Computed values

bare Cu(111), H2O adsorbed on a full inhibitor layer of 2,2,6,6-tetramethyl-3,5-heptanedione (enol) (bound by Hthd → C11H19O2* + ½ H2; 1.3 per nm²), 1.48 nm² cell by transition-state theory on r2SCAN+rVV10 (remark: this method missed its lab check on layers' densities and losses; includes a rearrangement of the surface) → E$_{a}$(molecular desorption, 250 °C) in the Arrhenius rate law 0.61 eV, log10 of the frequency factor for molecular desorption in s⁻¹ at 250 °C 16.3, log10 of the rate coefficient for molecular desorption in s⁻¹ at 150 °C 9.1, log10 of the rate coefficient for molecular desorption in s⁻¹ at 250 °C 10.5, log10 of the rate coefficient for molecular desorption in s⁻¹ at 350 °C 11.4, log10 of the rate coefficient for molecular desorption in s⁻¹ at 450 °C 12.0
F-doped amorphous Ga-Zn-O (one F_O, Ga:Zn = 5:1), O site with O–Ga bonds of 1.83, 1.86 and 1.93 Å before defect formation, ε$_{F}$ at the CBM, μ = ½E(F$_{2}$) and ½E(O$_{2}$) by HISS (remark: a learned potential made the glass; not checked against measurements; one site in one model; the ion has left its site, so it's more like an interstitial near a neutral vacancy) → defect formation energy, q = -1 0.68 eV
pristine mixed-dimer-terminated InP(001)-2×4, reaction AsH2C(CH3)3(g) → AsHC(CH3)3* + H* (dissociative adsorption; AsHC(CH3)3 goes to the In atom and H to the P atom) at the two atoms of one dimer (bare In and bare P), surface supercell of 2.77 nm² by transition-state theory on r2SCAN+rVV10 (remark: this method missed its lab check on barriers) → log10(k/s⁻¹) from the adsorbed state at 400 °C 5.7, log10(k/s⁻¹) from the adsorbed state at 550 °C 7.0, log10(k/s⁻¹) from the adsorbed state at 700 °C 7.9
TiN(111) with 1 ML O on the next N sites, H on 1/3 of the O, and adsorbed MoF$_{6}$, 1.08 intact molecules per nm² by rev-vdW-DF2 (remark: not checked against measurements; an idealized termination; a bond of the surface opens) → adsorption energy (negative if bound) -1.45 eV
Mo(110) slab with a single S-for-Mo substitution at 4.4 Å depth by r2SCAN+rVV10 on rescaled rev-vdW-DF2 geometries (remark: the same calculation in rev-vdW-DF2 missed its lab check on pure metals) → energy to replace one molybdenum atom with sulfur, using gaseous H$_{2}$S minus H$_{2}$ as the source and solid molybdenum as the sink 1.35 eV
bare amorphous InGaZnO4, surface Ga atom (bonded to 3 O, and to F of the adsorbate; 1.7 Å below the adsorbate-free surface's top heavy atom; one of 2 alike) beside reacted NF3 (split into NO (with O from the slab, on O), F (on In and Zn) and 2 × F (on Ga)), coverage 0.86 per nm² by HSE06 ΔSCF on r2SCAN+rVV10 geometries (remark: its lab check passed, but had no case like this; one small patch, and a learned potential made the glass; other products may be lower) → Ga 2p3/2 core-level shift with respect to the substrate line -0.14 eV
monoclinic hafnia in P2$_{1}$/c, no. 14, boron in an interstitial position, N↑ − N↓ equivalent to 1 μB at q = +2 and 0 μB at q = +1, higher-lying local minimum at q = +1 by r2SCAN meta-GGA (remark: one charge is never the lowest (negative U); such barriers missed their lab check, and real ones can be far lower) → E$_{b}$,n (classical, CC diagram, q = +2 before capture) 0.04 eV, Marcus barrier for electron capture in charge state +2 0.01 eV
atomic Cl adsorbed on bare CoSi2(111), ending in a Si-Co-Si trilayer, adsorbate surface density 0.91 × 10¹⁸ m⁻² by RPBE (remark: not checked against measurements) → adsorption energy (negative if bound) -2.87 eV, adsorption energy with respect to 1/2 Cl$_{2}$(g) -1.57 eV
I4/mmm Pt2Si(112) with 8.1 O atoms per nm², deposited at random and annealed, averaged over 2 independent structures, in-plane cell area 137 Å² by PBEsol + spin-orbit coupling + Boltzmann transport (remark: the same calculation in r2SCAN missed its lab check on pure metals) → surface diffuseness 1 − p (0 = fully specular) 0.920, surface-scattering contribution to the resistivity–thickness product per surface, thick-film limit, averaged over current directions 28.64 μΩ cm nm, surface-scattering contribution to the resistivity–thickness product per surface, thick-film limit, current along [11$\bar{1}$] 25.49 μΩ cm nm, surface-scattering contribution to the resistivity–thickness product per surface, thick-film limit, current along [1$\bar{1}$0] 31.82 μΩ cm nm
fluorinated wurtzite ZnO(10$\bar{1}$0) with 11.9 F/nm², ligand transfer F* + TiCl4 → Cl* + TiFCl3, which hands Cl to a top Zn atom (originally bonded to 4 F and 1 O), cell area 1.34 nm² by HSE06-D3(BJ)//r2SCAN+rVV10 (remark: not checked against measurements; a ligand has nearly transferred in the adsorbed state; the surface is metastable, as it has a lower form) → initial-state adsorption energy E$_{ads}$ (negative values indicate binding) -1.49 eV
rutile titanium dioxide in P4$_{2}$/mnm, no. 136, complex formed by hydrogen in an interstitial position and hydrogen in an interstitial position, charge 0, spin 1, about C1 symmetry, nucleus: O with 3 Ti at 1.88 to 2.03 Å, 2.03 Å from the atom with the most spin by HSE06 hybrid DFT (remark: the sign means little, as η is near 1) → e²qQ/h for ¹⁷O 1.26 MHz, asymmetry parameter η 0.91
OH-terminated a-MoO$_{3}$ (4.1 OH/nm²) as a model for molybdenum native oxide, H2O adsorbed on a full inhibitor layer of (dimethylamino)trimethylsilane (bound by SiMe3(NMe2) + H* → SiC3H9* + C2H7N; 2.7 per nm²), supercell area of 1.46 nm² by r2SCAN+rVV10 (remark: one patch of a glass that a learned potential made) → change in the cell's dipole moment on adsorption (positive if its positive end points outward) -0.15 e Å, zero-point energy (ZPE) contribution to the adsorption energy 0.09 eV, ΔS$_{ads}$ (harmonic, 250 °C, 1 bar) -138 J/(mol K)
periclase (magnesium oxide), vacant magnesium site, minimum-energy configuration at every charge state by HSEsol (remark: the supercell may bias an open shell's anisotropy; not checked against measurements) → min. slope of formation energy vs. (001) biaxial tensile strain across orientational variants of the defect, charge 0 -64 meV/%, largest (most positive or least negative) strain derivative of the formation energy among defect orientations, (001) biaxial tension, q = 0 -10 meV/%, strain derivative of the defect formation energy for uniaxial stress along [110] (tensile strain positive), charge state 0, minimum over defect orientations -30 meV/%, maximum ∂E$_{form}$/∂ε over orientations, uniaxial tension along [110] with lateral relaxation, charge state 0 -5 meV/%
Cl abstraction from adsorbed cyclo[CH(SiCl$_{2}$)CHCHCHCH] giving adsorbed cyclo[CH(SiCl)CHCHCHCH] and adsorbed Cl on Ni-terminated δ-Ni$_{2}$Si(100) (b < a < c setting) by r2SCAN+rVV10//rev-vdW-DF2 (remark: the same calculation in rev-vdW-DF2 missed its lab check) → E$_{TS}$ − E$_{IS}$, with the adsorbed reactant as initial state 0.34 eV
O vacancy near the interface of HfO$_{2}$ on SiO$_{2}$ on Si(001), 1.1 Å into the amorphous HfO2 from interface 2, the first interface of SiO2 with HfO2, total charge 0, reaction: the O vacancy + H2 → 2 H on its cations by HSE06 hybrid DFT (remark: one path at one site in one model; the start was held apart, and is no minimum; the H2 is bound to the site; not checked against measurements) → energy of the initial state with respect to the neutral site plus free H$_{2}$ 0.82 eV
OH-terminated amorphous SiO$_{2}$ (4.1 OH nm⁻²), reaction O-H* + MoO2Cl2 → O-MoO2Cl* + HCl at a full inhibitor layer of acetylacetone (enol) (bound by Hacac → C5H7O2* + H*; 0.7 per nm²), supercell area of 1.45 nm² by rev-vdW-DF2//r2SCAN+rVV10 (remark: not checked against measurements; one patch of a glass that a learned potential made; the slab has a lower form) → E$_{TS}$ relative to the separated reactants -0.16 eV, E$_{a}$ from the adsorbed state 0.65 eV, energy of the adsorbed products relative to the separated reactants -0.64 eV, E(separated products) − E(separated reactants) -0.14 eV